DFT results

AgIn(CO3)2 [R-3]
functional: r2SCAN+rVV10
shear modulus: 28 GPa
Young's modulus: 75 GPa

Pd3 Se6 Te2 [R-3]
functional: r2SCAN meta-GGA
shear modulus: 17 GPa
Young's modulus: 47 GPa